First-principles data

DFT (r2SCAN) predicts that Al9NbZr2 (C2/m, #12) has a calculated energy gap of 0.00 eV.

HSE06@PBE predicts that AlYN2 (I41/amd, #141) has a calculated energy gap of 2.30 eV.

r2SCAN+rVV10 gives NbSeTe (R3m, #160) (same cell size and shape as MoSeTe) a calculated energy gap of 0.00 eV.

PBE0@PBE gives Zn2CdO3 (Cm, #8) a calculated energy gap of 2.52 eV.

DFT (PBE) predicts that LaGeSi (I-4m2) has a calculated energy gap of 0.00 eV.

GW (G0W0 from PBE) gives Al3ScB2N6 (P3m1, #156) (at a pressure of 16 GPa) a calculated energy gap of 4.10 eV.

WC gives BeZrSi (P63/mmc, #194) ((10-10)-plane biaxial strain: +0.75%) a calculated energy gap of 0.00 eV.

WC predicts that monoclinic ZrO2 (P21/c) (-1.5% biaxial strain in the (010) plane) has a calculated energy gap of 3.68 eV. Experimentally, unstrained ZrO2 (monoclinic, P21/c) has a band gap of 5.83 eV (direct).

PW91 predicts that B2 cobalt aluminide (Pm-3m, #221) (same cell size and shape as CoFe) has a calculated energy gap of 0.00 eV. When unstrained CoAl (Pm-3m) is measured, the band gap is 0 eV (metallic, no gap).

DFT (LDA) predicts that TiGe2O6 (C222, #21) has a calculated energy gap of 4.12 eV.

DFT (PBEsol) gives Ni3ISn2N (R3m, #160) (uniaxially strained by -1.5% along [1-100], zero transverse strain) a calculated energy gap of 0.00 eV.

DFT (PBEsol) predicts that Ta4ZrC5 (R-3m, #166) ((0001)-plane biaxial strain: +3%) has a calculated energy gap of 0.00 eV.

DFT (PBEsol) gives titanium orthosilicate (TiSiO4) (P21, #4) (same cell size and shape as GeSiO4) a calculated energy gap of 4.02 eV.

DFT (PBEsol) predicts that Cd6Se5Te (Cm, #8) ((100) in-plane biaxial strain of +1.6%, no out-of-plane cell relaxation) has a calculated energy gap of 0.48 eV.

WC gives cubic barium chloride (Fm-3m, #225) (+0.5% [001] uniaxial strain) a calculated energy gap of 5.60 eV.

HSEsol gives a 2D slab of germanium monosulfide (GeS) (+2.4% in-plane uniaxial strain perpendicular to the shortest lattice vector) a calculated energy gap of 1.80 eV.

PBE0 gives ordered Ge0.375Si0.625 (P3m1, #156) (shear strain of +3.38% between the [1-100] and [0001] directions) (remark: doubtful: the step to a band edge, which was taken from another method's bands, may not hold here) a calculated energy gap of 1.77 eV.

hybrid DFT (HSE06) gives 6H-silicon carbide (P63mc, #186) (P63mc configuration 2 prior to optimization) a calculated energy gap of 2.98 eV. Experiment gives it a band gap of 3.03 eV (6H).

HSE06@PBE gives Ag4BN2Cl (P4/mmm, #123) (remark: doubtful: the step to a band edge, which was taken from another method's bands, may not hold here) a calculated energy gap of 1.15 eV.

HSE06@PBE gives Li2TaNbO6 (R-3) (+3% uniaxial strain along [11-20]) a calculated energy gap of 4.65 eV.

HSE06@PBE gives WMo3S8 (Pmm2) (+2% biaxial strain in the (010) plane) a calculated energy gap of 1.17 eV.

r2SCAN+D3(BJ) predicts that NbHfCN (C2, #5) has a calculated energy gap of 0.00 eV.

DFT (PBE) predicts that InMg2AgSe4 (Cm, #8) has a calculated energy gap of 0.26 eV.

rev-vdW-DF2 gives TiNbN2 (P4/mmm, #123) ((100)-plane biaxial strain: -2%) a calculated energy gap of 0.00 eV.